At the r2SCAN+rVV10 level, Li2PdCl6 (Fddd) shows a ρ of 2.93 g/cm³, an energy above the lowest-energy combination of other phases of -46 meV atom⁻¹ and a cohesive energy of the solid of 3.04 eV per atom. According to r2SCAN, Ra₃Ac₄O₉ (R3) has a magnetization M of 0.0 μB per atom. At the PBE perturbation theory level, CAN-type SiO2 with 12 CH2 bridges shows an index of refraction of 1.589. According to r2SCAN, AgZn₂InTe₄ (I4̄2m) has a formation energy per atom of -0.5 eV per atom. According to PBE, copper on the (111) face of rhodium (temperature 100 °C, pressure 10000 Pa) (remark: counted from water less hydrogen) has a ΔE_O of 0.65 eV. At the PBE level, BaSrPtAg (Pmmn) shows a theoretical band gap of 0.0 eV. According to r2SCAN, interstitial H in Ta2BeB3 (Fmmm) has an E_bind (single H interstitial) of -1.86 eV, an excess volume of the cell with one added H atom over the pristine cell of 2.6 Å3 and a ΔM_tot of the cell on adding one H atom of 0.00 μ_B. At the HSE06+D3 level, Gd2SnI2 (P-3m1) shows a theoretical band gap of 0.1 eV. According to r2SCAN, ScMnCoSi₂ (I4̄m2) has an average volume per atom of 14 Å³ per atom. According to r2SCAN, ScAl₃O₆ (R3) has a ρ of 4.00 g/cm³, an energy above the lowest-energy combination of other phases of 56 meV atom⁻¹ and a cohesive energy of the solid of 6.57 eV per atom. At the r2SCAN+rVV10 level, the (001) surface of KHf3Sb2 (P4/mmm) shows a workfunction of 1.9 eV. At the r2SCAN level, Rh₂BeSi (Fm3̄m) shows a magnetization M of 0.0 μB per atom. At the r2SCAN+rVV10 level, NaRuRhP₂ (I4̄m2) shows a ρ of 6.25 g/cm³, a cohesive energy of the solid of 4.90 eV per atom and a DOS at EF of 0.253 per eV per atom. At the r2SCAN+rVV10 level, BaCa2(O2)3 (C2/c) shows a formation energy per atom of -2.2 eV per atom. At the r2SCAN energies of spin-polarised determinants level, VV (q = 0) in 3C-SiC with one back Sn and strain components (−2%, −0.5%, −1.25%) shows an E(S=0) − E(S=1) of 0.16 eV. At the r2SCAN level, xenotime YPO₄ shows a formation energy per atom of -3.3 eV per atom.